DFT results

Compound & Symmetry & Method & Remark & Result & experiment \\
\hline
Ba2AgBi2 & C2/m & DFT-HSE06 & - & theoretical band-gap energy 0.00 eV & - \\
Sr$_{2}$Au & No. 58 & DFT-r2SCAN & - & optical absorption per unit volume of a small spherical particle in water between 400 and 700 nm 66 μm²/μm³; optical absorption per unit volume of a small spherical particle in water between 700 and 1350 nm 6.6 μm²/μm³ & - \\
1T-NbSe$_{2}$ & - & r²SCAN+rVV10 & - & 4d orbital population per Nb atom (occupied states) 4.1; 4p orbital population per Se atom (occupied states) 4.3; band center ε_4p − E$_{F}$ of occupied Se states -3.50 eV & - \\
Sr$_{2}$GaSnSe$_{5}$ & No. 36 & r²SCAN+rVV10 & - & volume per atom 26.5 Å³ per atom & - \\
Ba$_{3}$Zn$_{4}$Si$_{2}$ & No. 12 & DFT-r2SCAN & - & compression modulus 41 GPa & - \\
Ag$_{4}$GeSb$_{3}$Te$_{8}$ & No. 166 & r²SCAN+rVV10 & - & size of the Sb NMR quadrupolar coupling C$_{Q}$ 16.2 MHz; highest-frequency Sb NQR line 4.86 MHz & - \\
TiSn(PO$_{4}$)$_{2}$ & No. 11 & r²SCAN+rVV10 & - & incompressibility K 47.7 GPa & - \\
Fr$_{3}$(B$_{12}$H$_{12}$)At & No. 166 & DFT-HSE06 & - & theoretical E$_{g}$^dir 4.75 eV; theoretical band gap in the presence of spin-orbit coupling 3.99 eV; theoretical minimum direct band gap with spin-orbit coupling 3.99 eV & - \\
Cs$_{2}$MnVS$_{4}$ & No. 70 & r²SCAN+rVV10 shifted to the HSE06 gap & - & theoretical absorption edge offset above E$_{g}$ 0.34 eV; photon energy hν at the 10 per micron onset of direct absorption 2.25 eV; α at 589 nm (direct transitions only) 0.00 per μm; limiting efficiency of a 0.5-micrometre-thick solar cell based on the direct absorption spectrum 10.3 % & - \\
Rb$_{2}$TmYSe$_{4}$ & No. 10 & r²SCAN+rVV10 & - & enthalpy of formation -2.04 eV per atom & - \\
NaLuPo$_{2}$ & No. 166 & r²SCAN+rVV10 & - & enthalpy of formation -1.19 eV per atom & - \\
CsCeIn$_{2}$Cl$_{6}$ & No. 146 & r²SCAN+U & - & NN Ce–Cl separation 2.75 Å; NN In–Cl separation 3.03 Å; NN Cs–Cl separation 3.39 Å & - \\
YNi$_{2}$GeP & No. 107 & DFT-r2SCAN & - & volume per atom 14.9 Å³ per atom & - \\
Zr$_{2}$Cu$_{3}$Zn & No. 194 & DFT-r2SCAN & - & shortest Cu–Cu distance 2.53 Å; NN Cu–Zn separation 2.53 Å; NN Zr–Cu separation 2.89 Å & - \\
Ti4CuAu3 & P4mm & DFT-r2SCAN & - & plasma frequency ω$_{p}$ 3.44 eV; rms electron group velocity at E$_{F}$ 3.80 ×10⁵ m/s; electrical resistivity times electron MFP 17.1 ×10⁻¹⁶ Ω m²; minimum plasma energy ħω_p 2.72 eV; maximum plasma energy ħω_p 3.75 eV; ρλ product along the best axis 14.5 ×10⁻¹⁶ Ω m² & - \\
V2MoRu & Fm-3m & DFT-r2SCAN & - & NN V–Mo separation 2.61 Å; NN V–Ru separation 2.61 Å & - \\
CaLaCrWO6 & Pc & r²SCAN+U & - & compression modulus 188 GPa & - \\
Sr$_{4}$Bi$_{2}$S & No. 64 & r²SCAN+rVV10 & - & NN Sr–S separation 2.81 Å; NN Sr–Bi separation 3.32 Å & - \\
SrSnTe$_{3}$ & No. 62 & r²SCAN+rVV10 & - & enthalpy of formation -0.90 eV per atom & - \\
KBC$_{4}$O$_{8}$ & No. 63 & r²SCAN with spin–orbit coupling & - & spin splitting ΔE$_{VB}$ 0.00 meV; k-linear spin-splitting coefficient of the valence band 0.00 eV Å; conduction-electron spin splitting 0.00 meV; coefficient α of the linear-in-k spin splitting in the conduction band 0.00 eV Å & - \\
LaNiCuSi$_{2}$ & No. 119 & DFT-r2SCAN & - & 3d orbital population per Cu atom (occupied states) 9.7; band center ε_3d − E$_{F}$ of occupied Cu states -3.67 eV; 3p orbital population per Si atom (occupied states) 3.1; band center ε_3p − E$_{F}$ of occupied Si states -3.19 eV & - \\
La$_{2}$Pt$_{6}$Zn & No. 164 & DFT-r2SCAN & - & DOS at E$_{F}$ with SOC 0.34 per eV per atom; SOC-corrected cohesive energy 5.37 eV per atom & - \\
As2O3 & C2 & r²SCAN+rVV10 shifted to the HSE06 gap & - & static refractive index n(0) 1.89; electronic part of the relative permittivity (ε$_{el}$) 3.57; RI at 589 nm 1.93; zero-frequency electronic birefringence Δn(0) 0.106; optical anisotropy Δn (589 nm) 0.118; reciprocal dispersive power 29 & As2O3 (arsenolite, Fd-3m): refractive index 1.75 (cubic, isotropic); As2O3 (claudetite, P21/c): size of the birefringence 0.14 (greatest minus least index) \\
Ca$_{2}$GeP$_{2}$ & No. 36 & DFT-r2SCAN & elastically unstable & C$_{11}$ 117 GPa; C$_{12}$ 38.1 GPa; C$_{13}$ 22.2 GPa; C$_{22}$ 101 GPa; C$_{23}$ 30.8 GPa; C$_{33}$ 99.7 GPa & - \\